Zn₂Mg₂Sr (space group I4/mmm, #139) by HISS → computed electronic band gap 0.00 eV
Ca₃Se₂Te (space group P-3m1, #164) by DD-RSH-CAM → computed electronic band gap 2.78 eV
Sr₂HFCl₂ (space group P-4m2, #115) by r²SCAN → computed electronic band gap 4.91 eV
FrTl2NbS4 (space group I-42m), +0.8% uniaxial strain along [110] by HSE → computed electronic band gap 3.35 eV
CdCa₂SO₆ (space group R-3, #148) by HSE → computed electronic band gap 3.78 eV
Si₄Ge₃Sn (space group Pm, #6) by HISS+SOC → computed electronic band gap 0.61 eV
AlGa₅P₄As₂ (space group P3m1, #156), ε_[11-20] = -1%, uniaxial by M06-SX → computed electronic band gap 1.07 eV
ZrY₂N₃ (space group I4/mmm, #139) by LDA → computed electronic band gap 0.00 eV
cubic Li₃Sb, +1.2% shear deformation between [110] and [001] by GGA-PBEsol → computed electronic band gap 0.69 eV [expt.: unstrained Li3Sb (β, Fm-3m): band gap = 1.25 eV]
Mg3Zn2O5 (space group Immm) by GGA-PBEsol → computed electronic band gap 2.59 eV
TaZnBi (space group I4/mmm) by HISS+SOC → computed electronic band gap 0.00 eV
BiLi₂RbBr₃Cl₃ (space group P1, #1), biaxially strained by +0.5% in the (100) plane by r2SCAN+D3(BJ) → computed electronic band gap 3.99 eV